Compound; Symmetry; System; Functional; Magnetization M [Bohr magnetons per atom]
FeMnNi9Pt; Amm2, no. 38; +4.5% uniaxial strain along [100]; GGA-PBE; 0.99
FeMo; Cmme, no. 67; +2% uniaxial strain along [100], other dimensions held; GGA-PBE; 1.06